Calculated properties

[transition-state theory with Eckart tunneling on r2SCAN-D4//ωB97X-D3(BJ)] protolytic elimination of HBr from BBr(OCH3)2 + CH3OH to form B(OCH3)3 in the gas phase (remark: the same calculation in ωB97M-V missed its lab check on rates; overstated, as the saddle lies below the reactants): log10 of the high-pressure-limit rate constant (cm³ molecule⁻¹ s⁻¹) at 100 °C = -15.1, log10 of the high-pressure-limit rate constant (cm³ molecule⁻¹ s⁻¹) at 200 °C = -15.1, log10 of the high-pressure-limit rate constant (cm³ molecule⁻¹ s⁻¹) at 300 °C = -15.0, log10 of the high-pressure-limit rate constant (cm³ molecule⁻¹ s⁻¹) at 400 °C = -15.0